Simulation summary

[ωB97X-D3(BJ)] gaseous ZrOCl2, name: dichlorooxozirconium: harmonic vibrational frequency of mode 1 of 6 (ascending order) = 37 cm-1, harmonic vibrational frequency of mode 2 of 6 (ascending order) = 101 cm-1, harmonic vibrational frequency of mode 3 of 6 (ascending order) = 198 cm-1, harmonic vibrational frequency of mode 4 of 6 (ascending order) = 369 cm-1, harmonic vibrational frequency of mode 5 of 6 (ascending order) = 433 cm-1, harmonic vibrational frequency of mode 6 of 6 (ascending order) = 1010 cm-1
[DFT (r2SCAN)] alpha-Al2O3 [R-3c], Hf_Al–H_i center, charge -1, C1 but nearly C3 symmetry, local vibrational mode: the highest of 3, mainly a stretch of Hf-H: harmonic wavenumber = 2365 cm-1, harmonic frequency with the defect's H replaced by D = 1682 cm-1